At the r²SCAN+rVV10 level, the reaction H* + Br* → HBr(g) (recombinative desorption) at the two atoms of one dimer (Si-H and Ge-Br) on clean Si(001)-(2×1) apart from the reaction site (surface cell area 2.36 nm²) (remark: not checked against measurements) shows a reaction energy ΔEr to the isolated products of 2.50 eV.
According to r²SCAN+rVV10, the reaction Mo(PhEt)2 → C16H19Mo* + H* (by C-H scission; Mo(PhEt)2 = bis(ethylbenzene)molybdenum) at a full inhibitor layer of acetic acid (bound by AcOH → C2H3O* + O* + ½ H2; 3.9 per nm²), less one molecule per cell, on clean molybdenum (110) surface (1.54 nm² surface unit cell) (remark: not checked against measurements; the inhibitors move aside, over an unknown barrier) has a ΔEr for forming the adsorbed products from the non-interacting reactants of -1.94 eV.
According to r²SCAN+rVV10, the reaction O-H* + MoCl5 → O-MoCl4* + HCl at a full inhibitor layer of butanoic acid (bound by nPrCOOH + OH* → C4H7O2* + H2O; 3.4 per nm²) on amorphous SiO2 with 4.1 OH per nm² (1.45 nm² cell) (remark: not checked against measurements; one patch of a glass that a learned potential made; the separated products may be too high; the slab has a lower form) has a ΔE_rxn (separated reactants → separated products) of 1.36 eV.
At the RPBE//rev-vdW-DF2 level, the reaction CH2C(CH)CH2* + O* → CH2C(C)CH2* + OH* on the Ru(10-15) surface (remark: not checked against measurements) shows a reaction energy with each species adsorbed separately of -0.44 eV.
At the r²SCAN+rVV10//rev-vdW-DF2 level, Mo(CO)3* dissociation to Mo(CO)2* + CO* on Si-terminated MoSi2(112) (tetragonal phase) (remark: this method puts whole depositions too far uphill) shows a reaction energy with each species adsorbed separately of 0.61 eV.
At the RPBE//r²SCAN+rVV10 level, the etch step (*N)2(*NH)Si(NH2) + HF(g) + HF(g) → (*N)(*NH)SiF(NH2) + *NH + HF(g) (HF breaking the Si-N back bond (to *N), with a second HF as the proton's relay) on a-Si3N4 surface at coverages of 4.3 nm⁻² for NH2 and 4.3 nm⁻² for NH (surface Si with pre-reaction bonds to N of 1.71, 1.71, 1.81 and 1.85 Å, of which the 1.81 Å one breaks, lateral cell area 1.16 nm²) (remark: not checked against measurements; one patch of a glass that a learned potential made; one site of one small amorphous model; the surface is metastable, as it has a lower form) shows a rxn energy (sep. reactants → sep. products, best site found) of -1.76 eV.
According to r²SCAN+rVV10, the reaction SiMe2(NMe2)2 → SiMe2(NMe2)* + NMe2* (SiMe2(NMe2)2 = bis(dimethylamino)dimethylsilane) on TiN(100) (clean surface) (1.16 nm² surface unit cell) (remark: not checked against measurements) has an energy change from isolated reactants to adsorbed products, surface annealed of -1.52 eV.
According to r²SCAN+rVV10//rev-vdW-DF2, decomposition of adsorbed IrCl(CO) to adsorbed IrCl and adsorbed CO on the Ir(111) surface (remark: this method puts whole depositions too far uphill) has a reaction energy with each species adsorbed separately of -0.27 eV.
At the optB88-vdW//rev-vdW-DF2 level, the reaction HCOOH* → HCOO* + H* on Rh(111) precovered with 6.0 CO per nm² (1.01 nm² cell) (remark: not checked against measurements) shows a reaction energy with each species adsorbed separately of -0.37 eV.
According to RPBE//r²SCAN+rVV10, the reaction H* + H* → H2(g) (recombinative desorption) with one atom from each of two neighbouring top atoms that aren't dimerised (GeH-H and SnH-H) on H-covered Ge(001)-2×1 (2.56 nm² cell) (remark: not checked against measurements) has a reaction energy ΔEr to the isolated products of -0.52 eV, an energy change of reaction up to the adsorbed products of -0.49 eV and an energy required to desorb the gaseous product of -0.04 eV.
At the rev-vdW-DF2 level, N loss from TaNF3* to give TaF3* and N* on N-terminated ε-TaN(10-11) (remark: this method puts whole depositions too far uphill) shows a reaction energy with each species adsorbed separately of 0.92 eV.
At the rev-vdW-DF2 level, the conversion of adsorbed TaI5 and adsorbed AlH3 into adsorbed AlH3I and adsorbed TaI4 on Al-terminated Al3Ta(110) (remark: this method puts whole depositions too far uphill) shows a reaction energy with each species adsorbed separately of -1.25 eV.
At the r²SCAN+rVV10 level, the reaction Si-CH3 + NH3 → Si-NH2 + CH4 of one molecule with one Si-CH3 bond in hydrogenated a-SiCN containing 39 atom % H (Si36N22C28H54 supercell) (3 typical bonds, averaged) (remark: this method missed its lab check on reaction energies; the glass is a bond-switching model) shows a reaction energy (relative to the gas-phase molecule and pristine glass, by-product in the gas phase, negative if exothermic) of -0.76 eV.
At the optB88-vdW//rev-vdW-DF2 level, the elementary step SiCl2N(C(CH3)(NCH3))(CH3)* → Cl* + SiClN(C(CH3)(NCH3))(CH3)* over Si-terminated RhSi(011) (structure type MnP, b < a < c setting) (remark: not checked against measurements) shows a reaction energy with each species adsorbed separately of -0.53 eV.